{"formula": "two-atom system of uncharged Ge and Xe in free space", "case": "pair energy minus the sum of the isolated-atom energies, lowest state found", "xc": "scalar-relativistic MP2", "remark": "not checked against measurements", "E_int at R = 2.2 Å [eV]": 2.142, "E_int at R = 2.4 Å [eV]": 0.882, "E_int at R = 2.6 Å [eV]": 0.285, "E_int at R = 2.8 Å [eV]": 0.017, "E_int at R = 3 Å [eV]": -0.089}
{"formula": "two-atom system of uncharged N and W in free space", "case": "pair energy minus the sum of the isolated-atom energies, lowest state found", "xc": "scalar-relativistic CCSD(T)", "remark": "not checked against measurements; lacks spin-orbit coupling, which matters here", "E_int at R = 1.4 Å [eV]": -2.960, "E_int at R = 1.5 Å [eV]": -5.122}
{"formula": "an isolated pair of neutral S and Sn atoms", "case": "lowest electronic state found, relative to the separate atoms", "xc": "scalar-relativistic CCSD(T)", "remark": "not checked against measurements", "E_int at R = 0.6 Å [eV]": 866.4, "E_int at R = 0.7 Å [eV]": 520.3, "E_int at R = 0.8 Å [eV]": 312.7, "E_int at R = 0.9 Å [eV]": 194.0, "E_int at R = 1 Å [eV]": 124.7, "E_int at R = 1.1 Å [eV]": 82.05}
{"formula": "two-atom system of uncharged Tc and Ir in free space", "case": "pair energy minus the sum of the isolated-atom energies, lowest state found", "xc": "scalar-relativistic MP2", "remark": "not checked against measurements; lacks spin-orbit coupling, which matters here; far from CCSD(T), as second order isn't enough", "E_int at R = 1.5 Å [eV]": 13.20, "E_int at R = 1.6 Å [eV]": 4.873}
{"formula": "two-atom system of uncharged B and Zn in free space", "case": "pair energy minus the sum of the isolated-atom energies, lowest state found", "xc": "scalar-relativistic CCSD(T)", "remark": "not checked against measurements", "E_int at R = 0.8 Å [eV]": 62.28, "E_int at R = 0.9 Å [eV]": 39.64, "E_int at R = 1 Å [eV]": 26.00, "E_int at R = 1.1 Å [eV]": 17.26, "E_int at R = 1.2 Å [eV]": 11.43, "E_int at R = 1.3 Å [eV]": 7.505}
{"formula": "two-atom system of uncharged Co and Rb in free space", "case": "pair energy minus the sum of the isolated-atom energies, lowest state found", "xc": "scalar-relativistic ωB97M-V", "remark": "not checked against measurements", "E_int at R = 0.6 Å [eV]": 906.1, "E_int at R = 0.7 Å [eV]": 529.9, "E_int at R = 0.8 Å [eV]": 301.2, "E_int at R = 0.9 Å [eV]": 175.2, "E_int at R = 1 Å [eV]": 105.7, "E_int at R = 1.1 Å [eV]": 65.65}
{"formula": "two-atom system of uncharged F and Tl in free space", "case": "pair energy minus the sum of the isolated-atom energies, lowest state found", "xc": "scalar-relativistic PBE0", "remark": "not checked against measurements", "E_int at R = 0.25 Å [eV]": 7057.3, "E_int at R = 0.3 Å [eV]": 4542.4, "E_int at R = 0.35 Å [eV]": 3060.6, "E_int at R = 0.4 Å [eV]": 2145.5, "E_int at R = 0.45 Å [eV]": 1544.8, "E_int at R = 0.5 Å [eV]": 1130.5}
{"formula": "two-atom system of uncharged Sc and I in free space", "case": "pair energy minus the sum of the isolated-atom energies, lowest state found", "xc": "scalar-relativistic CCSD(T)", "remark": "not checked against measurements; less sure, as one determinant describes the pair poorly", "E_int at R = 0.45 Å [eV]": 2532.7, "E_int at R = 2.4 Å [eV]": -2.920}
{"formula": "two-atom system of uncharged B and La in free space", "case": "pair energy minus the sum of the isolated-atom energies, lowest state found", "xc": "scalar-relativistic ωB97M-V", "remark": "not checked against measurements", "E_int at R = 0.45 Å [eV]": 805.4, "E_int at R = 0.5 Å [eV]": 600.8, "E_int at R = 0.6 Å [eV]": 345.7, "E_int at R = 0.7 Å [eV]": 209.7, "E_int at R = 0.8 Å [eV]": 133.0, "E_int at R = 0.9 Å [eV]": 85.81}
{"formula": "an isolated pair of neutral Sb and Hf atoms", "case": "lowest electronic state found, relative to the separate atoms", "xc": "scalar-relativistic LDA", "remark": "not checked against measurements; lacks spin-orbit coupling, which matters here", "E_int at R = 1.1 Å [eV]": 179.7, "E_int at R = 1.2 Å [eV]": 117.6, "E_int at R = 1.3 Å [eV]": 77.17, "E_int at R = 1.4 Å [eV]": 50.64, "E_int at R = 1.5 Å [eV]": 32.87, "E_int at R = 1.6 Å [eV]": 21.06}
{"formula": "two-atom system of uncharged Be and Te in free space", "case": "pair energy minus the sum of the isolated-atom energies, lowest state found", "xc": "scalar-relativistic MP2", "remark": "not checked against measurements", "E_int at R = 0.4 Å [eV]": 850.8, "E_int at R = 0.45 Å [eV]": 634.0, "E_int at R = 0.5 Å [eV]": 481.4, "E_int at R = 0.6 Å [eV]": 282.5, "E_int at R = 0.7 Å [eV]": 169.1, "E_int at R = 0.8 Å [eV]": 104.6}
{"formula": "two-atom system of uncharged Ag and La in free space", "case": "pair energy minus the sum of the isolated-atom energies, lowest state found", "xc": "scalar-relativistic r2SCAN", "remark": "not checked against measurements", "E_int at R = 0.8 Å [eV]": 706.6, "E_int at R = 0.9 Å [eV]": 439.9, "E_int at R = 1 Å [eV]": 271.9}
{"formula": "neutral Ag atom interacting with a second neutral Ag atom in vacuum", "case": "pair energy minus the sum of the isolated-atom energies, lowest state found", "xc": "scalar-relativistic CCSD(T)", "remark": "not checked against measurements", "E_int at R = 1.1 Å [eV]": 157.9, "E_int at R = 1.2 Å [eV]": 103.6, "E_int at R = 1.3 Å [eV]": 67.82, "E_int at R = 1.4 Å [eV]": 43.94, "E_int at R = 1.5 Å [eV]": 28.00, "E_int at R = 1.6 Å [eV]": 17.36}
{"formula": "two-atom system of uncharged Mn and Ta in free space", "case": "pair energy minus the sum of the isolated-atom energies, lowest state found", "xc": "scalar-relativistic r2SCAN", "remark": "not checked against measurements", "E_int at R = 0.7 Å [eV]": 661.1, "E_int at R = 0.8 Å [eV]": 365.1, "E_int at R = 0.9 Å [eV]": 206.1}
{"formula": "an isolated pair of neutral Ca and Ni atoms", "case": "lowest electronic state found, relative to the separate atoms", "xc": "scalar-relativistic PBE0", "remark": "not checked against measurements", "E_int at R = 0.2 Å [eV]": 10456.4, "E_int at R = 0.25 Å [eV]": 6430.2, "E_int at R = 0.3 Å [eV]": 4122.4, "E_int at R = 0.35 Å [eV]": 2769.7, "E_int at R = 0.4 Å [eV]": 1949.2, "E_int at R = 0.45 Å [eV]": 1423.3}
{"formula": "an isolated pair of neutral Be and Al atoms", "case": "lowest electronic state found, relative to the separate atoms", "xc": "scalar-relativistic LDA", "remark": "not checked against measurements", "E_int at R = 0.05 Å [eV]": 10731.3, "E_int at R = 0.07 Å [eV]": 6872.3, "E_int at R = 0.1 Å [eV]": 4110.8, "E_int at R = 0.125 Å [eV]": 2893.3, "E_int at R = 0.15 Å [eV]": 2131.5, "E_int at R = 0.2 Å [eV]": 1280.5}
{"formula": "two-atom system of uncharged He and Y in free space", "case": "pair energy minus the sum of the isolated-atom energies, lowest state found", "xc": "scalar-relativistic PBE0", "remark": "not checked against measurements", "E_int at R = 1.3 Å [eV]": 7.145, "E_int at R = 1.4 Å [eV]": 4.775, "E_int at R = 1.5 Å [eV]": 3.187, "E_int at R = 1.6 Å [eV]": 2.140, "E_int at R = 1.8 Å [eV]": 1.024, "E_int at R = 2 Å [eV]": 0.569}
{"formula": "an isolated pair of neutral Br and Y atoms", "case": "lowest electronic state found, relative to the separate atoms", "xc": "scalar-relativistic ωB97M-V", "remark": "not checked against measurements", "E_int at R = 0.7 Å [eV]": 669.7, "E_int at R = 0.8 Å [eV]": 416.7, "E_int at R = 0.9 Å [eV]": 272.2, "E_int at R = 1 Å [eV]": 182.0, "E_int at R = 1.1 Å [eV]": 123.1, "E_int at R = 1.2 Å [eV]": 83.61}
{"formula": "two-atom system of uncharged K and Co in free space", "case": "pair energy minus the sum of the isolated-atom energies, lowest state found", "xc": "scalar-relativistic r2SCAN", "remark": "not checked against measurements; r2SCAN's free Co atom has a configuration that isn't the lowest in CCSD(T)", "E_int at R = 2.4 Å [eV]": -1.018}
{"formula": "two-atom system of uncharged Lu and Os in free space", "case": "pair energy minus the sum of the isolated-atom energies, lowest state found", "xc": "scalar-relativistic MP2", "remark": "not checked against measurements; lacks spin-orbit coupling, which matters here; less sure, as one determinant describes the pair poorly; far from CCSD(T), as second order isn't enough", "E_int at R = 1.8 Å [eV]": -1.206}
{"formula": "two-atom system of uncharged N and Ar in free space", "case": "pair energy minus the sum of the isolated-atom energies, lowest state found", "xc": "scalar-relativistic CCSD(T)", "remark": "not checked against measurements", "E_int at R = 0.35 Å [eV]": 861.2, "E_int at R = 0.4 Å [eV]": 620.7, "E_int at R = 0.45 Å [eV]": 464.4, "E_int at R = 0.5 Å [eV]": 358.2, "E_int at R = 0.6 Å [eV]": 220.5, "E_int at R = 0.7 Å [eV]": 130.2}
{"formula": "two-atom system of uncharged Fe and Rb in free space", "case": "pair energy minus the sum of the isolated-atom energies, lowest state found", "xc": "scalar-relativistic LDA", "remark": "not checked against measurements", "E_int at R = 0.6 Å [eV]": 876.7, "E_int at R = 0.7 Å [eV]": 514.3, "E_int at R = 0.8 Å [eV]": 298.3, "E_int at R = 0.9 Å [eV]": 175.0, "E_int at R = 1 Å [eV]": 107.1, "E_int at R = 1.1 Å [eV]": 66.42}
{"formula": "two-atom system of uncharged F and Br in free space", "case": "pair energy minus the sum of the isolated-atom energies, lowest state found", "xc": "scalar-relativistic r2SCAN", "remark": "not checked against measurements", "E_int at R = 1 Å [eV]": 40.68, "E_int at R = 1.1 Å [eV]": 21.80, "E_int at R = 1.2 Å [eV]": 10.81, "E_int at R = 1.3 Å [eV]": 4.438, "E_int at R = 1.4 Å [eV]": 0.787, "E_int at R = 1.5 Å [eV]": -1.232}
{"formula": "two-atom system of uncharged K and Fe in free space", "case": "pair energy minus the sum of the isolated-atom energies, lowest state found", "xc": "scalar-relativistic Hartree-Fock", "remark": "not checked against measurements", "E_int at R = 1.1 Å [eV]": 51.66, "E_int at R = 1.2 Å [eV]": 36.71, "E_int at R = 1.3 Å [eV]": 26.22, "E_int at R = 1.4 Å [eV]": 18.94, "E_int at R = 1.5 Å [eV]": 13.92, "E_int at R = 1.6 Å [eV]": 10.47}
{"formula": "two-atom system of uncharged Cu and As in free space", "case": "pair energy minus the sum of the isolated-atom energies, lowest state found", "xc": "scalar-relativistic Hartree-Fock", "remark": "not checked against measurements", "E_int at R = 2 Å [eV]": 0.508}
{"formula": "an isolated pair of neutral Xe and Lu atoms", "case": "lowest electronic state found, relative to the separate atoms", "xc": "scalar-relativistic PBE0", "remark": "not checked against measurements", "E_int at R = 1.5 Å [eV]": 46.78, "E_int at R = 1.6 Å [eV]": 33.09, "E_int at R = 1.8 Å [eV]": 16.87, "E_int at R = 2 Å [eV]": 8.742, "E_int at R = 2.2 Å [eV]": 4.514, "E_int at R = 2.4 Å [eV]": 2.348}
{"formula": "an isolated pair of neutral H and Pb atoms", "case": "lowest electronic state found, relative to the separate atoms", "xc": "scalar-relativistic LDA", "remark": "not checked against measurements; lacks spin-orbit coupling, which matters here", "E_int at R = 0.45 Å [eV]": 199.1, "E_int at R = 0.5 Å [eV]": 146.7, "E_int at R = 0.6 Å [eV]": 83.21, "E_int at R = 0.7 Å [eV]": 49.44, "E_int at R = 0.8 Å [eV]": 30.11, "E_int at R = 0.9 Å [eV]": 18.14}
{"formula": "two-atom system of uncharged Li and Cs in free space", "case": "pair energy minus the sum of the isolated-atom energies, lowest state found", "xc": "scalar-relativistic CCSD(T)", "remark": "not checked against measurements", "E_int at R = 0.1 Å [eV]": 10933.8, "E_int at R = 0.125 Å [eV]": 7570.4, "E_int at R = 0.15 Å [eV]": 5544.1, "E_int at R = 0.2 Å [eV]": 3285.7, "E_int at R = 0.25 Å [eV]": 2081.4, "E_int at R = 0.3 Å [eV]": 1383.5}
{"formula": "an isolated pair of neutral Rh and Pt atoms", "case": "lowest electronic state found, relative to the separate atoms", "xc": "scalar-relativistic CCSD(T)", "remark": "not checked against measurements; lacks spin-orbit coupling, which matters here", "E_int at R = 1.8 Å [eV]": 2.164, "E_int at R = 2 Å [eV]": -1.639, "E_int at R = 2.2 Å [eV]": -2.756}
{"formula": "two-atom system of uncharged Hf and Bi in free space", "case": "pair energy minus the sum of the isolated-atom energies, lowest state found", "xc": "scalar-relativistic ωB97M-V", "remark": "not checked against measurements; lacks spin-orbit coupling, which matters here", "E_int at R = 1.2 Å [eV]": 148.6, "E_int at R = 1.3 Å [eV]": 99.10, "E_int at R = 1.4 Å [eV]": 66.61, "E_int at R = 1.5 Å [eV]": 44.56, "E_int at R = 1.6 Å [eV]": 29.76, "E_int at R = 1.8 Å [eV]": 12.41}
{"formula": "two-atom system of uncharged B and Rh in free space", "case": "pair energy minus the sum of the isolated-atom energies, lowest state found", "xc": "scalar-relativistic r2SCAN", "remark": "not checked against measurements", "E_int at R = 0.4 Å [eV]": 884.7, "E_int at R = 0.45 Å [eV]": 638.0, "E_int at R = 0.5 Å [eV]": 472.0, "E_int at R = 0.6 Å [eV]": 270.8, "E_int at R = 0.7 Å [eV]": 158.0, "E_int at R = 0.8 Å [eV]": 89.88}
{"formula": "an isolated pair of neutral Y and Hf atoms", "case": "lowest electronic state found, relative to the separate atoms", "xc": "scalar-relativistic ωB97M-V", "remark": "not checked against measurements", "E_int at R = 0.8 Å [eV]": 575.6, "E_int at R = 0.9 Å [eV]": 354.6, "E_int at R = 1 Å [eV]": 222.0}